W(110) with 0.9 Cl per nm² on its terrace, etch step *WO + *Cl → WOCl(g) (the W is an adatom, and takes Cl from the terrace), 1.13 nm² cell / r²SCAN+rVV10 (remark: the saddle may be that of another motion) / W-Cl distance at the transition state (a bond that the reaction forms) 3.24 Å / lower bound on the transition state's imaginary frequency 55 cm-1
(101)-oriented alpha-cristobalite SiO₂ with 4.9 Q3 Si-OH surface sites per nm², band of the O-H stretch of OH bonded to Al (one mode per cell) at the reacting site after the step Al-O-H* + Hf(NMe2)4 → Al-O-Hf(NMe2)3* + HNMe2 (earlier: AlMe3 monomer binds at O-H and loses Me as CH4, then H2O replaces the grafted group's Me with OH, releasing CH4 (twice)), simulation cell of 1.6 nm² / r²SCAN+rVV10 (remark: not checked against measurements; the product may have lower forms) / infrared intensity (per cell, field normal to the surface) 15 km/mol
a-Ga-Zn-O (cation ratio Ga:Zn = 1:5), O atom (neighbours Ga at 1.89 Å (which has 4 O), Zn at 1.96 Å (4 O), Zn at 2.08 Å (5 O), Zn at 2.23 Å (4 O)), sample 3, generated by quenching, no defect introduced, smeared by 1 eV, energy axis anchored to the peak position measured for ZnO / r²SCAN with a full core hole (remark: not checked against measurements; a learned potential made the glass) / peak cross-section of the O K-edge absorption (1st of 2 peaks) 1.37 Mb / peak cross-section of the O K-edge absorption (2nd of 2 peaks) 0.43 Mb
reaction Hf(HBr)N* → HfN* + HBr* on Hf/N-terminated HfN(100) / harmonic transition-state theory on optB88-vdW//rev-vdW-DF2 (remark: the same calculation in rev-vdW-DF2 missed its lab check on barriers; freeing the products takes more than this barrier; a reactant or product has no intact minimum; further bonds break past the saddle) / log10 of the forward rate constant in s⁻¹ (200 °C) 9.9 / log10 of the forward rate constant in s⁻¹ (300 °C) 10.3 / log10 of the forward rate constant in s⁻¹ (400 °C) 10.7
Al₂Au (Fm3̄m), suspended 0.57 nm diameter [110]-oriented nanowire, 6-atom Al₄Au₂ repeat unit / r2SCAN (remark: partly reconstructed from the ideal cut; magnetic here, unlike the bulk, perhaps spuriously; another spin state competes) / largest atomic magnetic moment 0.04 μB / lowest atomic magnetic moment (negative if opposed to the largest) -0.03 μB / net sum of the atomic magnetic moments (per 6-atom cell) 0.00 μB
amorphous In-Ga-Zn oxide (In:Ga:Zn = 10:1:1), Zn atom (bonded to 4 O; 3.41 Å from the defect) at an O vacancy (charge +2; the missing O was bonded to 4 In; nearest metals In at 2.1 Å, In at 2.2 Å, In at 2.5 Å, In at 2.6 Å and Zn at 3.4 Å) / r2SCAN (remark: such values missed their lab check; a learned potential made the glass) / quadrupole coupling C_Q of ⁶⁷Zn 22.2 MHz / field-gradient asymmetry η 0.31
free-standing wurtzite (P6_3mc) GaN(0001) slab with 6 cation layers, 3 H⁺ on the negative surface balanced by as many OH⁻ on the positive surface, adsorbed in a 35 Å² (2×2) cell / LDA on r²SCAN+rVV10 geometries (remark: not checked against measurements) / surface energy (mean of both faces, relative to the crystal and free H2O at 0 K) 0.16 J/m2 / energy relative to the bulk wurtzite (P63mc) phase and free H2O at 0 K 29.4 meV per cation
V_Mo near the a-HfO₂/1L-MoS₂ interface, 3.1 Å from interface 2 on the monolayer MoS₂ side, 6-fold S-coordinated site / HSE06+D3(BJ) (remark: one site in one model; the carrier is trapped on other atoms nearby; not converged with the cell's size; a broken-symmetry spin state; this method missed its lab check) / effective correlation energy U (charge +2) 0.19 eV / effective correlation energy U (charge +1) 0.45 eV
the reaction Ru(cymene)(tmm)* → Ru(cymene)* + tmm* on Ru(0001) precovered with 7.5 O per nm², 1.59 nm² cell, cymene: p-cymene, tmm: trimethylenemethane / optB88-vdW//rev-vdW-DF2 (remark: the same calculation in rev-vdW-DF2 missed its lab check on clean surfaces' barriers; only an estimate, as no saddle converged) / activation barrier from the adsorbed reactant 0.21 eV
substrate-free Hf₀.₅Zr₀.₅O₂ film 8 cation layers thick, cut parallel to the (112) plane of the tetragonal P42/nmc crystal, Miller indices referred to a 3.6 × 3.6 × 5.2 Å cell, alternating Hf and Zr planes, 1 NH₃ adsorbed per 37 Å² cell on each surface / r²SCAN+rVV10 (remark: not checked against measurements; it may have no barrier to the lower form; only metastable) / surface energy (mean of both faces, relative to the crystal and free NH3 at 0 K) 1.21 J/m2 / energy relative to the bulk monoclinic (P21/c) phase and free NH3 at 0 K 441.9 meV per cation / energy above the lowest structure found for this film 38 meV per cation
amorphous 2:1:2 indium-gallium-zinc oxide, In atom (bonded to 5 O; 3.17 Å from the defect) at interstitial H (charge -1; as H on metal; nearest metals Zn at 1.7 Å, Zn at 1.7 Å, In at 3.2 Å, In at 3.2 Å and Zn at 3.5 Å) / LAK on r²SCAN geometries (remark: such values missed their lab check, which had only other elements; a learned potential made the glass; usually not the lowest form at this charge) / quadrupole coupling C_Q of ¹¹⁵In 306 MHz
(101̄4)-oriented MnCl₂ surface, reaction Mn* + Cl* + HBr(g) → MnBr* + HCl(g) at a top Mn atom (originally bonded to 5 Cl), cell area 1.58 nm² / RPBE//r²SCAN+rVV10 (remark: not checked against measurements) / reaction energy of the ligand's uptake -0.06 eV
Ge(GeH₃)₃-H germanium model cluster with its Ge-H bond oxidized by H₂O₂ + NH₃ in aqueous solution, 3 additional explicit water molecules, 1 M preassociated etchant, single-step oxidation / LC-ωPBE-D3(BJ)/SMD//B3LYP-D4 (remark: this method missed its lab check; the change with temperature is unreliable; ωB97M-V's barriers for Ge and SiGe are far above those from measured etch rates) / log10 of the Eyring rate per bond in s⁻¹ (80 °C, 1 mol/L of preassociated etchant) -13.1
5-fold site on the ScF₃(100) surface, ligand transfer F* + Al(CH3)3 → CH3* + AlF(CH3)2, which hands CH3 to a top Sc atom (originally bonded to 5 F), cell area 1.62 nm² / r²SCAN+rVV10 (remark: not checked against measurements) / adsorption energy before reaction (negative if bound) -1.96 eV / reaction energy (from the separated reactants to the separated products) 0.67 eV
alpha-Al2O3 (R-3c), Hf on Al's site next to Y on Al's site, charge -1 / r2SCAN / Bader charge of O (one atom 1.4 Å from the defect's centre) -1.51 e / Bader charge of O (one atom 2.2 Å from the defect's centre) -1.61 e / Bader charge of Al (one atom 2.3 Å from the defect's centre) 2.32 e / Bader charge of Al (one atom 2.4 Å from the defect's centre) 2.50 e / Bader charge of O (one atom 2.4 Å from the defect's centre) -1.54 e / Bader charge of O (one atom 2.6 Å from the defect's centre) -1.64 e
InGaZnO4 (P2/m), N on O's site next to a vacancy of In, Ga and Zn ordered in rows, charge -1, spin 1/2, on the In site with 6 O at a mean 2.19 Å and the O site with 1 Ga and 3 In at a mean 2.15 Å, about C1 symmetry, nucleus: N with 1 O at 1.35 Å, 1 Ga at 2.00 Å and 1 In at 2.23 Å, part of the defect and with the most spin / r²SCAN on HSE06 geometries (remark: this charge is never the stable one; the sign means little, as η is near 1) / quadrupole coupling eQVzz/h of ¹⁴N -4.73 MHz
gaseous AlF2(NH2), name: amidodifluoroaluminium / binary-encounter-Bethe (BEB) theory on G0W0 levels//ωB97X-D3(BJ) (remark: this method missed its lab check) / peak total electron-impact ionization cross section 7.23 Å²
amorphous In-Ga oxide (In:Ga = 2:1), Ga atom (bonded to 4 O; 3.23 Å from the defect) at an O vacancy with one H 2.6 Å away (charge -1; as H on metal; the missing O was bonded to 2 In and 1 Ga; the metals nearest to the vacant site are In at 1.4 Å, In at 1.9 Å, Ga at 2.2 Å, In at 3.4 Å and In at 3.4 Å) / LAK on r²SCAN geometries (remark: such values missed their lab check; a learned potential made the glass; metals trap two of the electrons, and in HSE06 such forms are almost never as stable as charge +1) / quadrupole coupling C_Q of ⁷¹Ga 22.3 MHz
a-In-Zn-O (cation ratio In:Zn = 1:1), Zn atom (bonded to 4 O; 2.72 Å from the defect) at an O vacancy with one H 3.6 Å away (charge -1; as H on metal; the missing O was bonded to 1 In and 3 Zn; the metals nearest to the vacant site are In at 2.0 Å, Zn at 2.1 Å, In at 2.4 Å, In at 2.6 Å and Zn at 3.1 Å) / HSE06 on r²SCAN geometries (remark: such values missed their lab check; a learned potential made the glass; it may ionize in a larger cell; metals trap two of the electrons, and in HSE06 such forms are almost never as stable as charge +1) / quadrupole coupling C_Q of ⁶⁷Zn 18.8 MHz
(2×1) dimer reconstruction of silicon (100) bearing one chemisorbed hydrogen atom on each dimer atom, reaction Si-H* + AlMe3 → Si-Me* + AlHMe2 (ligand's swap with surface hydrogen), simulation cell of area 1.18 nm² / r²SCAN+rVV10 (remark: not checked against measurements) / adsorption energy before reaction (negative if bound) -0.50 eV / reaction energy (from the separated reactants to the separated products) 0.07 eV / reaction energy (from the separated reactants to the separated products, at the best site found) 0.01 eV / reaction energy (from the separated reactants to the adsorbed products, before desorption) -0.49 eV / desorption energy of the gaseous product 0.56 eV
Ti₅Si₃ (P6₃/mcm), migration of a lattice Si atom into a neighboring V_Si site, d = 3.88 Å, Δ(x, y, z) = (0, -0.39, 0.5) in fractional coordinates / r²SCAN + a wind-force scattering model (remark: this method missed its lab check; may be far off, as the crystal has few carriers; not relaxed in its magnetic state; the calculated sign isn't robust; its sign is often wrong in transition metals; the jump passes through an intermediate minimum) / electron-wind coefficient K, the wind's effective charge times the resistivity (negative if pushed along the electron flow) (current along the jump) -45 μΩ cm / electron-wind coefficient K, the wind's effective charge times the resistivity (negative if pushed along the electron flow) (current along c) 46 μΩ cm / electron-wind coefficient K, the wind's effective charge times the resistivity (negative if pushed along the electron flow) (current across c) -115 μΩ cm
(100)-oriented NiO with a clean surface, etch step CF3I(g) → CF3 (near the surface, with no covalent bond to it) + I (on 2 Ni) (CF3I breaking its C-I bond), cell area 1.38 nm² / rev-vdW-DF2//r²SCAN+rVV10 (remark: not checked against measurements; a structure isn't fully relaxed; its electronic state is in doubt; no Hubbard U; the product is barely a minimum) / reverse barrier -0.01 eV
the gas-phase dissociative ionization e⁻ + SiF(NMe2) → SiF + NMe2⁺ (rearranged) + 2 e⁻ / r²SCAN-D4//ωB97X-D3(BJ) (remark: not checked against measurements) / thermochemical threshold energy at 0 K 9.96 eV
an extra C atom in amorphous Ta50C25N25, in one cell, at the highest saddle of the easiest endless path, with nearby atoms N 1.92, Ta 2.10, Ta 2.16, Ta 2.18, Ta 2.33 Å away, without zero-point energy / RPBE on rescaled r²SCAN geometries (remark: not checked against measurements; exchange with the host's own atoms wasn't searched, and may be easier; for H in metallic glasses such barriers are mostly above the measured ones; a learned potential made the glass) / activation energy of permeation (per atom, from diamond) 2.94 eV